First-principles data

bare (110)-oriented molybdenum surface, surface Mo atom (bonded to 10 Mo, and to Cl of the adsorbate; level with the adsorbate-free surface's top heavy atom; one of 8 alike) beside reacted MoCl5 (split into ClMo (on Mo) and 4 × Cl (on Mo)), surface coverage 0.89 nm⁻² / r2SCAN ΔSCF on r2SCAN+rVV10 geometries (remark: its lab check passed, but had no case like this; other products may be lower) / core-level Mo 3d5/2 binding energy (from the Fermi level, calibrated to one measured line) 227.63 eV / core-level Mo 3d5/2 binding-energy shift (relative to the substrate's own line) -0.27 eV / initial-state part of the Mo 3d5/2 shift (relative to the substrate's own line) -0.16 eV / final-state (screening) part of the Mo 3d5/2 shift (relative to the substrate's own line) -0.11 eV